{"formula": "Mg3ZrPt2", "sg": "Pmc21", "case": "neutral Mg vacancy (next to 8 Mg, 5 Pt and 2 Zr), 24-atom cell", "xc": "hybrid DFT (HSE06)", "density of states within about 0.4 eV of the Fermi level [states/eV per atom]": 0.435}
{"formula": "TiNi2Si2", "sg": "I4/mmm", "case": "aluminum atom occupying a silicon lattice site, 25% Al substitution", "xc": "DFT (r2SCAN)", "density of states within about 0.4 eV of the Fermi level [states/eV per atom]": 0.704}
{"formula": "Hf5C4N", "sg": "C2/m", "case": "neutral oxygen in an interstitial position, 30 atoms per supercell", "xc": "r2SCAN+D3(BJ)-ATM", "density of states within about 0.4 eV of the Fermi level [states/eV per atom]": 0.147}
{"formula": "Ti2Co2Cu2GaAl", "sg": "P-4m2", "case": "neutral Ti vacancy (site 1 of 2), 32-atom cell", "xc": "hybrid DFT (HSE06)", "density of states within about 0.4 eV of the Fermi level [states/eV per atom]": 0.543}
{"formula": "TaNb4", "sg": "I4/m", "case": "Ti substituting for Ta, 1 in 5", "xc": "r2SCAN+SOC", "density of states within about 0.4 eV of the Fermi level [states/eV per atom]": 1.370}
{"formula": "CaHf2Ni9", "sg": "R-3m", "case": "neutral hafnium-on-nickel antisite defect (site 2 of 3), 36 atoms per supercell", "xc": "HSEsol", "density of states within about 0.4 eV of the Fermi level [states/eV per atom]": 0.420, "spin polarisation near the Fermi level [%]": -6.53, "net spin moment of the cell [μB]": 6.155, "largest spin moment on one atom [μB]": 0.867}
{"formula": "ZrTiTe4", "sg": "P2/m", "case": "sulfur atom occupying a tellurium lattice site (next to 1 Ti and 2 Zr), sublattice concentration 1/16", "xc": "rVV10", "density of states within about 0.4 eV of the Fermi level [states/eV per atom]": 0.483}
{"formula": "CaIn3", "sg": "P63/mmc", "case": "sodium atom occupying a calcium lattice site, sublattice concentration 1/6", "xc": "r2SCAN+SOC", "density of states within about 0.4 eV of the Fermi level [states/eV per atom]": 0.471}